How well do first-principles methods describe LiScMo3O8 (P3m1)?

Density. Calculations give 5.53 g/cm³ with DFT (r2SCAN) and 5.52 g/cm³ with r2SCAN+U. Measurements give 5.51 g/cm³ (powder).